| Compound | Space group | System | Functional | Result | experimental value |
|---|---|---|---|---|---|
| Sb2POF13 | P2_1/c | neutral vacant Sb site (Va_Sb), antimony chemical potential at its upper limit | r2SCAN+rVV10 | formation enthalpy 12.3 eV | - |
| Sr2SiTe2S2 | P2_1/m | - | r2SCAN+rVV10 | bulk modulus K 37 GPa | - |
| rock-salt sodium fluoride | Fm-3m | - | G0W0 from r2SCAN | computed G₀W₀ gap 11.92 eV | band gap 12.0 eV (298 K, approximate value) |
| Hf4SiC2 | Cmcm | Ni at infinite dilution | DFT-r2SCAN | dissolution energy of nickel -0.35 eV; solution energy of Ni referenced to its chemical potential at saturation 0.53 eV; Ni impurity relaxation volume Ω_rel -1.7 Å^3 | - |
| anilite (Cu7S4) | - | - | DFT-HSE06 | heat of formation -0.3 eV per atom | - |
| LaY | P6_3/mmc | - | DFT-r2SCAN | heat of formation 0.0 eV per atom | - |
| BaAl4O7 | Pnma | interstitial F | the study of a defect (r2SCAN, against HSE06's band edges) | defect formation enthalpy at mid-gap EF under the growth conditions most favourable to the defect 1.00 eV; formation energy of the interstitial with the Fermi level at midgap, referenced to the pure element -2.48 eV | - |
| PbVTeO6 | P-31c | - | DFT-r2SCAN | shear modulus μ 45 GPa; elastic modulus (E) 117 GPa | - |
| Ti3NbC2 | R-3m | interstitial He (He_i) | DFT-r2SCAN | single-atom helium binding energy in the host -1.95 eV; ΔV on adding one He atom 4.3 Å^3; change in total magnetic moment of the cell on adding one He atom 0.00 Bohr magnetons | - |
| Cs2PbTe3 | Pnma | (011) face | r2SCAN+rVV10 | surface formation energy 0.2 J/m² | - |
| Ba3V4O13 | C2/c | - | DFT-r2SCAN | computed band gap 3.4 eV | - |
| Ca3TiO5 | I4/mcm | - | r2SCAN+rVV10 | magnetic moment 0.0 μB per atom | - |
| Zr3WN6 | Iba2 | - | the study of doping limits (r2SCAN, against HSE06's band edges) | p-type Fermi-level pinning energy above the valence-band maximum 1.43 eV; n-type Fermi-level pinning position below the conduction band edge 0.97 eV | - |
| BaPdP2O7 | Pnma | - | DFT-r2SCAN | ρ 4.32 g/cc; E_hull (compound itself excluded from the hull) -23 meV/atom; E_coh 5.35 eV per atom | - |
| La5CuBi3 | P63/mcm | (0001) surface | DFT-PBEsol | surface formation energy 0.9 J/m² | - |
| Ti4TaC4 | I4/m | interstitial Ni (Ni_i) | DFT-r2SCAN | single-atom nickel binding energy in the host -2.18 eV; ΔV on adding one Ni atom 9.1 Å^3; change in total magnetic moment of the cell on adding one Ni atom 0.00 Bohr magnetons | - |